DFT results

Formula  Space group  Case  Functional  Theoretical smallest vertical gap relative to the band gap E_g [eV]  m*_DOS,e (n side) [m_e]
LiSi2P3  Cmc21  plane: (0 0 1), donors: 10, acceptors: 10, bias: 0.3, permittivity: 2.9  HSE06 with spin-orbit coupling  0.23  1.17